Formula & Case & Theory & Mean length of the Si–F bonds [angstrom] & Mean Si–OH bond distance [angstrom] & Average silicon–water bond length [angstrom] & Number of hydrogen bonds donated to outer-sphere water molecules & Number of hydrogen bonds accepted from outer-sphere water molecules \\
\hline
aqueous [SiF3(OH)(H2O)2] & octahedral, singlet & B3LYP-D4/C-PCM with 12 explicit outer waters & 1.698 & 1.700 & 1.868 & 5 & 3 \\